Calculated properties

Task: estimate the HSE06 hybrid DFT result for As-site Al in monoclinic arsenic triselenide (Wyckoff position 4e, coordinated by 3 Se at 2.42 Å on average) (remark: a charge may not be stable; a lower state may be missing).
Answer: transition level below conduction band (0/-2) 0.16 eV

Q: What does harmonic transition-state theory on rev-vdW-DF2 give for the reaction SiH3Cl* → SiH3* + Cl* on Si-terminated PtSi(011) (axes b < a < c) precovered with 17.7 Pt per nm² (1.58 nm² cell) (remark: this method missed its lab check on clean surfaces' barriers; a bond is so stretched that an adsorbate may be little more than its pieces; the path may rise further; only an estimate, as no saddle converged; further bonds break past the saddle)?
A: The log10 of the backward rate constant in s⁻¹ (300 °C, per site at unit coverages) is 2.4.

Task: estimate the DFT (PBEsol) result for the band of the wag of NH2 bonded to Al (the lower in wavenumber of 2 such; 2 modes per cell) at the reacting site before the step N-H* + N-Hf(NH2)3* → (N)2Hf(NH2)2* + NH3 (earlier: HfCl4 binds at N-H and loses Cl as HCl, then NH3 replaces the grafted group's Cl with NH2, releasing HCl (three times)) on AlN(10-10) with 1 ML NH2 atop surface Al and 1 ML H atop surface N (one per site) (0.9 nm² surface cell) (remark: not checked against measurements; another conformer than in r2SCAN+rVV10).
Answer: infrared intensity (per cell, field normal to the surface) 29 km/mol

Task: estimate the result of a mean-field microkinetic model on optB88-vdW//rev-vdW-DF2 (worse than guessing on published processes) for thermal ALD of Ni on Ni(111) from Ni(Me-amd)2, then O2, then CH3OH (doses: 10 Pa for 2 s then 100 Pa for 10 s then 100 Pa for 10 s, with 5 s purges, Me-amd: N,N'-dimethylacetamidinate) (remark: this model missed its lab check; the model has no sink for the precursor's carbon, so any that stays limits growth; saturation is unsure, as dense layers rebuild the surface).
Answer: lowest temperature of the ALD window (scanned from 50 to 400 °C) 175 °C

Q: What does HSE06 on r2SCAN geometries give for an In atom (bonded to 5 O; 3.97 Å from the defect) at an O vacancy with one H 3.0 Å away (charge -1; as H on metal; the missing O was bonded to 1 In and 2 Zn; the metals nearest to the vacant site are In at 1.5 Å, Zn at 1.7 Å, Zn at 2.6 Å, Ga at 3.1 Å and Zn at 3.1 Å) in amorphous 1:1:4 indium-gallium-zinc oxide (remark: such values missed their lab check, which had only other elements; a learned potential made the glass; metals trap two of the electrons, and in HSE06 such forms are almost never as stable as charge +1)?
A: The quadrupole coupling C_Q of ¹¹⁵In is -260 MHz.

Q: What does r2SCAN meta-GGA give for a defect pair of a substitutional Bi dopant and interstitial Si in Si (silicon) (total magnetic moment 0 μB for q = +3 and 1 μB for q = +2) (remark: one charge is never the lowest (negative U); the pair isn't bound at some charges)?
A: The mass-weighted displacement ΔQ between the charge states (+3/+2) is 2.83 amu^½ Å and the largest displacement of an atom between the charge states (+3/+2) is 0.46 Å.

Task: estimate the r2SCAN ΔSCF on r2SCAN+rVV10 geometries result for an O atom (in C4H12NO3Si; bonded to O and Si) of the adsorbed product of the step O-SiH2(NHtBu)* + O3 → O-SiH(NHtBu)(OOOH)* (earlier: SiH2(NHtBu)2 binds at O-H and loses NHtBu as tBuNH2) on (101) surface of α-cristobalite SiO2 with a single-silanol density of 4.9 nm⁻² (coverage = 0.61/nm2) (remark: its lab check passed, but had no case like this; the product may have lower forms).
Answer: initial-state part of the O 1s shift (relative to the substrate's own line) 1.25 eV

Task: estimate the HSE06 on r2SCAN geometries result for an H atom (of a hydroxyl; nearest O at 0.973 and 1.96 Å; its O has Ga at 1.90 Å (which has 3 O), Ga at 1.94 Å (5 O)) at interstitial H (charge -1; as a hydroxyl; nearest metals Ga at 2.5 Å, Ga at 2.6 Å, In at 2.8 Å, In at 3.0 Å and In at 3.1 Å) in amorphous In-Ga-O with In:Ga = 1:2 (remark: such values missed their lab check, which had only other elements; a learned potential made the glass; metals trap two of the electrons, and in HSE06 such forms are almost never as stable as charge +1; includes a lasting rearrangement of the glass).
Answer: quadrupole coupling C_Q of ²H 0.265 MHz and field-gradient asymmetry η 0.09